RbCoO2 (P63/mmc) by mBEEF -> cell volume per atom 12.2 Å^3/atom
tetragonal PbSiP2 (I-42d) by r2SCAN meta-GGA -> cell volume per atom 22.7 Å^3/atom
Ru7Rh2Ni (P3m1) by DFT (PBEsol) -> cell volume per atom 13.1 Å^3/atom
hexagonal MgSc2SnO6 (P-6m2) by optPBE-vdW -> cell volume per atom 12.4 Å^3/atom